With HSE06@PBE, we obtain for ordered Cd0.5Zn0.5Te [P3m1, no. 156] (at 3 gigapascals) a theoretical bandgap of 1.8 eV. Calculations on LaYAl2O6 [R32, no. 155] (uniaxially strained by +1% along [0001]) with SevenNet-l3i5+D3(BJ) (machine-learned potential) yield a total energy per atom referenced to zero strain of 1.058 meV atom⁻¹ and an axial stress under uniaxial loading (tensile positive) of 3.184 GPa. Calculations on ordered Ta0.5Nb0.5C [P4/mmm, no. 123] with r2SCAN yield a compression modulus of 326 GPa. Calculations on BeZn3S4 [P3m1, no. 156] with PET-OMAD-S (machine-learned potential) yield a volume per atom of 18 Å³ per atom. With PBEsol, we obtain for ordered In4Ge0.5Si0.5O8 [P-1, no. 2] (at 6 gigapascals) a volume per atom of 12 Å³ per atom. Calculations on InGa2AlO6 [Cm] (+0.75% shear strain between [001] and [010]) with MACE-MPA-0 (machine-learned potential) yield a total energy per atom referenced to zero strain of 0.078 meV atom⁻¹ and a shear stress τ of 0.289 GPa. Calculations on rubidium bromide [F-43m, no. 216] with PBE0 yield a theoretical Eg (direct) of 6.010 eV. In experiments on RbBr (Fm-3m), the band gap is 7.7 eV (single crystal). With LDA, we obtain for Hf2Si3C3Sn2 [R3m] a density of 7.553 g/cm3, an avg. NN distance rNN of 2.162 Å, a unit-cell parameter a of 3.162 Å, a lattice constant c of 54.45 Å and an average Hf-site bond length (first coordination sphere) of 2.978 Å. Calculations on TiCuAl2 [R3m, no. 160] with PBE yield a density of 4.470 g/cm3, an avg. NN distance rNN of 2.698 Å, a unit-cell parameter a of 2.815 Å, a lattice constant c of 26.85 Å and an average distance from the Ti site to its 12 nearest neighbors of 2.806 Å. Calculations on In2GaP3 [P3m1, no. 156] (uniaxially strained by +1.5% along [0001]) with GLLB-SC yield an electron effective mass of 0.10 mₑ. With r2SCAN, we obtain for Ba4PbTi5O15 [P4/mmm, no. 123] an electron effective mass of 0.67 mₑ. Calculations on Sr2HfRuO6 [I4/m, no. 87] ((001) plane strained biaxially by +2%) with MACE-MPA-0 (machine-learned potential) yield a volume per atom of 14 Å³ per atom. Calculations on SnO2 [C2221] with LDA yield a theoretical Eg (direct) of 2.127 eV. As measured, SnO2 (rutile, P42/mnm) has a band gap of 3.7 eV. With PET-OMat-S (machine-learned potential), we obtain for HfWNb2Si4 [Pm] a volume per atom of 16 Å³ per atom. Calculations on TaNi3 [I4/mmm, no. 139] (fixed TaPd3 cell) with PW91 yield a net magnetization of 0.0 μB per atom. Calculations on In5AlN6 [P31m, no. 157] with WC (remark: doubtful: the gap is so narrow that the bands may be inverted) yield an electron effective mass of 0.05 mₑ.